Simulation summary

[DFT-LDA] B3N2P (I-4m2, #119), (110) plane strained biaxially by -0.75%: theoretical smallest valence-to-conduction band gap at the same k-point = 1.536 eV
[HSE06 hybrid DFT] Sr5SSe4 (I4/mmm, #139), at p = 1 GPa: theoretical smallest valence-to-conduction band gap at the same k-point = 3.128 eV